| Compound | System | Functional | Remark | Chemical shift of the O K absorption edge onset vs. the same atom with the defect absent [eV] | E_centroid(with defect) − E_centroid(without defect) for the same atom's O K-edge absorption [eV] |
|---|---|---|---|---|---|
| amorphous InGaZnO4 | O atom (neighbours Ga at 1.90 Å (which has 4 O), Ga at 1.90 Å (4 O), Zn at 2.09 Å (4 O), Zn at 2.20 Å (5 O); 2.72 Å from the defect) at an O vacancy (charge +2; the missing O was bonded to 1 Ga and 3 Zn; nearest metals Zn at 2.1 Å, Zn at 2.6 Å, Zn at 2.7 Å, Ga at 2.9 Å and In at 3.5 Å) | r2SCAN with a full core hole | such values missed their lab check; a learned potential made the glass | -0.18 | 0.11 |